## Pt4AgCuIn2 (P4/mmm)
LDA results
volume: 15 Å³/atom

## rhombohedral ordered Cd0.5Zn0.5O (#166)
PBEsol results
remark: doubtful: it includes the strain energy of another functional's geometry
formation energy: -1.2 eV/atom

## rhombohedral ScYO3 (#161), uniaxial ε_[0001] = -2.25%, ε_⊥ = 0
PBEsol results
theoretical band gap: 4.4 eV
expt.: ScYO3 (phase not stated): band gap 5.8 eV (film, co-sputtered on Ge)

## trigonal PbHgSeTe (#156)
r²SCAN results
volume: 38 Å³/atom

## In2Ga6Te3Se5 (P3m1), at 0.5 GPa
HSE06@PBE results
theoretical band gap: 1.0 eV

## orthorhombic Y6Co2In (#71)
PBE results
formation energy: -0.3 eV/atom

## cubic strontium stannate (#221)
SevenNet-0 (machine-learned potential) results
bulk modulus: 137 GPa

## Au3Cu5Sn8 (P-3m1)
vdW-DF-cx results
density of states within about 0.4 eV of the Fermi level: 0.359 states/eV per atom

## In3GaSe3S, sheet, -1.5% biaxial strain in its plane
r²SCAN results
mean electron effective mass: 0.21 m_e

## cubic Li3Zn (#225), constrained to the Li3Au lattice
PBEsol results
lowest optical phonon at the zone centre (negative if imaginary): 197.6 cm⁻¹

## trigonal Mg3P2 (magnesium phosphide) (#164)
r²SCAN results
density: 2.316 g/cm³
mean distance to the nearest neighbour: 2.578 Å
lattice constant a: 4.136 Å
lattice constant c: 6.528 Å
mean distance from the P site to its 7 nearest neighbours: 2.675 Å
expt.: Mg3P2 (Ia-3): density 2.055 g/cm³

## triclinic ordered PbS0.75Te0.25 (#1)
PET-OMAD-S (machine-learned potential) results
volume: 28 Å³/atom